Simulation summary

formula & theory & lg(k$_f$/s⁻¹) at 200 °C, site-normalised, unit coverages & lg(k$_f$/s⁻¹) at 300 °C, site-normalised, unit coverages & lg(k$_f$/s⁻¹) at 400 °C, site-normalised, unit coverages & 300 °C reverse rate constant per site at unit coverages, log10(k/s⁻¹) \\
\hline
surface reaction CH$_2$C(ads) + O(ads) → CHC(ads) + OH(ads) on Ru(0001) & harmonic transition-state theory on RPBE//rev-vdW-DF2 & -5.4 & -2.2 & 0.1 & 3.2 \\